Calculated properties

## decomposition of MoO* to Mo* and O* on the (110) surface of Mo₃Si, Si-terminated and precovered with 14.8 Si per nm², supercell area of 1.35 nm²
RPBE//rev-vdW-DF2 results
remark: the layer has a lower arrangement that the search missed; the barrier may be too high, as the path starts above the reactants' lowest state; the saddle has no imaginary mode on a rigid slab; a lower path, on which other bonds change too, may exist
coverage-induced shift of the transition-state energy from its clean-surface value, both relative to the gas phase: -0.62 eV

## wurtzite zinc(II) oxide, silicon-for-zinc substitution neighboring a copper-for-zinc substitution, charge +2, C1 symmetry, local vibrational mode: the 2nd highest of 4
HSE06 at r2SCAN's lattice results
remark: its lab check passed, but had no case like this
ν_harm: 835 cm⁻¹